r²SCAN+rVV10 gives tetragonal HgSnBi2 (space group P4/mmm, #123) a formation energy of 0.09 eV/atom.

DFT-r2SCAN predicts that tetragonal LiY2AlO (space group P4/mmm, #123) has a formation energy of -1.50 eV/atom.

r²SCAN+U gives BiMn2O2(PO4) (space group Pnma) a formation energy of -2.16 eV/atom.

r²SCAN+rVV10 predicts that rhombohedral InGeTe3 (space group R-3, #148) has a formation energy of -0.27 eV/atom.

DFT-HSE06 gives monoclinic CoTeO4 (space group P2_1/c, #14) a formation energy of -1.16 eV/atom.

r²SCAN+U predicts that BaMnF6 (space group R-3m) has a formation energy of -3.29 eV/atom.

DFT-r2SCAN predicts that hexagonal LiSiB (space group P6_3mc, #186) has a formation energy of -0.11 eV/atom.

r²SCAN+rVV10 gives orthorhombic Au3PTe4 (space group Pmn2_1, #31) a formation energy of 0.11 eV/atom.